DFT results

Within LAK, orthorhombic AlGaPAs (#26) (remark: doubtful: it includes the strain energy of another functional's geometry) is found to have an energy of formation of -0.58 eV per atom.
Within LDA, a (11-20)-oriented trigonal cobalt disilicide surface (#164) (7.0 Å film) is found to have a density of states within about 0.2 eV of the Fermi level of 0.764 states/eV per atom.